Task: estimate the rev-vdW-DF2 result for Ca2LaCP [P4mm] ((001) plane strained biaxially by +1.5%, remaining dimensions unchanged).
Answer: DOS within ~0.2 eV of E_F 0.088 states/eV per atom

Task: estimate the PBEsol result for ordered Ta1.5Nb1.5Ga2 [Amm2].
Answer: DOS within ~0.2 eV of E_F 0.366 states/eV per atom